First-principles data

NbRhIrZn [I-4m2] by r2SCAN -> states at Fermi level with spin-orbit coupling 0.33 per eV per atom, cohesive energy with spin-orbit coupling 5.46 eV/atom
Fe2RhO [P3m1] by r2SCAN -> resistivity times mean free path along worst axis 310 ×10⁻¹⁶ Ω m²
NiThF6 [Fm-3m] by r²SCAN+U -> Neel temperature 1.6 K, mean field temperature 2.2 K, Curie Weiss temperature -2.6 K, magnon bandwidth 0.62 meV
Cu2InSeS2 [Cc] by r2SCAN -> electrons per atom (filled shells, Cu 3d) 9.6, band centre from the Fermi level (filled shells, Cu 3d) -2.16 eV, electrons per atom (filled shells, In 5s) 1.0, band centre from the Fermi level (filled shells, In 5s) -6.58 eV, electrons per atom (filled shells, In 5p) 1.6, electrons per atom (filled shells, Se 4p) 4.6
Ca2BiPdO6 [P21/c] by r2SCAN -> nearest neighbours (Pd–O) 2.04 Å, nearest neighbours (Bi–O) 2.16 Å, nearest neighbours (Ca–O) 2.34 Å
Zr12RhIn3 [P4/mmm] by r2SCAN -> formation energy -0.26 eV/atom
TlCuSbSe3 [P21/m] by r²SCAN+rVV10 -> absorption of a small sphere in water (400 to 700 nm) 8.2 μm²/μm³, absorption of a small sphere in water (700 to 1350 nm) 5.2 μm²/μm³
HfPd6Au5 [Cmmm] by r2SCAN -> states at Fermi level with spin-orbit coupling 0.33 per eV per atom
Ca2Ir2Ge2C [C2/m] by r2SCAN -> states at the Fermi level per eV per atom of its element (Ca 3d) 0.35, states at the Fermi level per eV per atom of its element (Ir 5d) 0.48, states at the Fermi level per eV per atom of its element (Ge 4s) 0.029, states at the Fermi level per eV per atom of its element (Ge 4p) 0.36, states at the Fermi level per eV per atom of its element (C 2p) 0.25
YIr2Ge2 [P4/nmm] by r2SCAN -> electrons per atom (filled shells, Y 4d) 2.0, band centre from the Fermi level (filled shells, Y 4d) -2.81 eV, electrons per atom (filled shells, Ir 5d) 8.1, band centre from the Fermi level (filled shells, Ir 5d) -3.16 eV, electrons per atom (filled shells, Ge 4s) 1.3, band centre from the Fermi level (filled shells, Ge 4s) -9.72 eV
Ba3Pt8Sn [R3m] by r2SCAN (remark: elastically unstable) -> elastic constant (C11) 123 GPa, elastic constant (C12) 99.0 GPa, elastic constant (C13) 73.2 GPa, elastic constant (C33) 198 GPa, elastic constant (C44) 12.3 GPa, elastic constant (C14) 21.3 GPa
La5Ag2Bi [I4/mcm] by r2SCAN -> electrons per atom (filled shells, La 5d) 2.2, band centre from the Fermi level (filled shells, La 5d) -1.34 eV, electrons per atom (filled shells, La 4f) 0.1, band centre from the Fermi level (filled shells, La 4f) -1.23 eV, electrons per atom (filled shells, Ag 4d) 9.7, band centre from the Fermi level (filled shells, Ag 4d) -5.14 eV
V2MoSn [P4/mmm] by r2SCAN -> interband ε2 (0.5 eV) 45, interband ε2 (0.75 eV) 40, interband ε2 (1 eV) 40, interband ε2 (1.25 eV) 32, interband ε2 (1.5 eV) 26, interband ε2 (2 eV) 30
BaYAuTe3 [P21/m] by HSE06 -> calculated band gap 0.90 eV
Ti2CSb [P63/mmc] by r2SCAN -> bulk modulus 146 GPa
Mg2RhBi5 [Cmcm] by r²SCAN+rVV10 -> electrons per atom (filled shells, Rh 4d) 8.7, band centre from the Fermi level (filled shells, Rh 4d) -2.46 eV, electrons per atom (filled shells, Bi 6s) 1.9, band centre from the Fermi level (filled shells, Bi 6s) -10.97 eV, electrons per atom (filled shells, Bi 6p) 3.4, band centre from the Fermi level (filled shells, Bi 6p) -2.76 eV